Simulation summary

SnAuPdSb in P3m1, No. 156, (11-20) surface plane, d_slab = 4.2 Å; N12; vacuum work function 3.8 eV